First-principles data

optPBE-vdW gives a neutral missing W atom (16-fold site) in W4V9 (R-3m, no. 166) (52-atom cell, V-rich growth conditions) (remark: doubtful: it includes the strain energy of another functional's geometry) a formation enthalpy of 5.16 eV.
r²SCAN gives SnIr2LaSb (Cmme, no. 67) an electronic density of states near the Fermi level (within about 0.4 eV) of 0.577 states/eV per atom.
HSE06 gives the (11-20) AgRb5As2 surface (R-3m, no. 166) (film thickness 8.9 Å) an electron affinity of 2.38 eV.
PET-MAD-S 1.6 (machine-learned potential) gives SnPt4 (Imma, no. 74) a heat of formation of -0.25 eV per atom.
PBEsol gives the (10-10) Cu5Mg surface (R32, no. 155) (film thickness 6.5 Å) a vacuum work function of 3.99 eV.
HSEsol predicts that the (101) Bi2CoTi4 surface (I4/mcm, no. 140) (film thickness 8.7 Å) has an electronic density of states near the Fermi level (within about 0.2 eV) of 0.532 states/eV per atom.
r²SCAN predicts that the (100) Ru2TaGe surface (I4/mmm, no. 139) (film thickness 10.3 Å) has a vacuum work function of 4.54 eV.
HISS predicts that the (001) Sn2Pd8Pt surface (Immm, no. 71) (film thickness 17.8 Å) has a calculated electronic band gap of 0.00 eV.
r²SCAN+SOC predicts that the (11-20) Pt2YbB surface (P6222, no. 180) (film thickness 3.6 Å) (remark: doubtful) has an electronic density of states near the Fermi level (within about 0.2 eV) of 3.349 states/eV per atom.
PBEsol+DMFT gives a neutral La-on-In antisite (12-fold site) in In5FeLa (P4/mmm, no. 123) (supercell of 28 atoms) (remark: not the ground state) a max. long-lived d moment (PM state) of 1.482 μB and a largest unscreened (instantaneous) d-shell local moment of 2.151 μB.
HSE06 gives Cr substituting for Ta in Ta2O5 (Pmmn) (12.5% Cr) (remark: doubtful: differences from other cells or methods may come from unequal k-meshes, smearings or other settings) a max. atomic spin moment m_s of 1.002 μB.
r²SCAN predicts that a slab cut parallel to the (101) plane of RuNb8 (film thickness ~9 Å, {310}-oriented with respect to the parent cubic axes, Hf in place of the outermost Nb) has a vacuum work function of 3.42 eV.
SevenNet-l3i5 (machine-learned potential) predicts that PtTlAsO6 (P312, no. 149) has a frequency of the lowest Γ-point optical mode (negative values denote imaginary frequencies) of 97.01 cm-1.
r²SCAN gives Hf4C2SbAs (P-6m2, no. 187) a heat of formation of -1.00 eV per atom.
HISS predicts that the (110) BiZnCu surface (F-43m, no. 216) (film thickness 10.9 Å) has a calculated electronic band gap of 0.00 eV.
r²SCAN predicts that In on the Ga site (13-fold site) in Ga4Pd2PtBa (R-3m, no. 166) (site fraction 1/16) has an electronic density of states near the Fermi level (within about 0.4 eV) of 0.355 states/eV per atom.
r²SCAN+SOC predicts that Lu on the Sc site (5-fold site) in Sc5Te3 (P-31m, no. 162) (site fraction 1/30) (remark: doubtful: it includes the strain energy of another functional's geometry) has a substitution energy of 0.11 eV.
WC gives an atomically thin sheet of PbHfS2Te2 a calculated electronic band gap of 0.00 eV.
HSE06 predicts that WNb (P4/nmm, no. 129) has an electronic density of states near the Fermi level (within about 0.2 eV) of 0.522 states/eV per atom and an avg. Fermi velocity v_F of 8.236 10⁵ m/s.
r²SCAN predicts that the (110) BiNiTe surface (Pmn21, no. 31) (film thickness 12.7 Å) has a vacuum work function of 4.50 eV.
PBEsol predicts that the (100) surface of KAlTi2O6 (C2/c) (8.4 Å film) has a specific surface energy of 1.27 J/m2.
r²SCAN gives a neutral missing Au atom in AuFrSe (Cmcm, no. 63) (supercell of 24 atoms) (remark: doubtful: the moment doesn't fit the electron count, so bands are partly filled on this k-mesh) a calculated width of the largest electronic gap close to E_F of 1.940 eV and a calculated energy gap between occupied and unoccupied states of 0.000 eV.
LDA predicts that a neutral missing Sc atom (site 3 of 3) in BiSc5Te4 (Immm, no. 71) (supercell of 30 atoms) has an electronic density of states near the Fermi level (within about 0.4 eV) of 0.670 states/eV per atom.
r²SCAN+D4 predicts that the (010) surface of CdHg2SeTe2 (Cmc21) (3.9 Å film) has an electron affinity of 3.96 eV.
HSE06 gives the (010) surface of TaW2Mo (Imm2) (9.0 Å film) (remark: doubtful) an electronic density of states near the Fermi level (within about 0.2 eV) of 0.475 states/eV per atom.
r²SCAN predicts that Te on the Se site in cupric selenate (CuSeO4) (C2/c, no. 15) (site fraction 1/6) has an a-axis lattice constant of 7.937 Å, a b of 5.782 Å, a length of lattice vector c of 7.717 Å, an avg. dopant–NN distance (4 neighbors) of 1.827 Å and a relative change in volume per atom of 2.710 %.
PBEsol predicts that the (110) GaAu2Zr surface (Fm-3m, no. 225) (film thickness 9.3 Å) has a specific surface energy of 1.21 J/m2.
DD-r²SCANH gives a neutral N-on-Cl antisite in CuH3NCl (I213, no. 199) (supercell of 48 atoms) (remark: doubtful) a calculated width of the largest electronic gap close to E_F of 3.922 eV.
LDA gives Se substituting for O (site 2 of 3) in GeO2 (Ama2) (1 in 24) (remark: doubtful: it includes the strain energy of another functional's geometry) a substitution energy of 2.77 eV.
PET-OMat-S (machine-learned potential) gives Pt5Cu7 (P3m1) an incompressibility of 181 GPa.
PBEsol predicts that Hg substituting for Ga in Co3GaAl2 (P4/mmm) (1 in 4) has a substitution energy of 2.14 eV.
PBEsol predicts that I on the Se site (next to 3 Mn and 1 Ti) in TiMn2Se4 (P1, no. 1) (site fraction 1/20) has an electronic density of states near the Fermi level (within about 0.4 eV) of 0.640 states/eV per atom, an electron spin polarization in an energy window around E_F of -16.93 %, a M_tot per cell of 31.72 μB and a max. atomic spin moment m_s of 3.656 μB.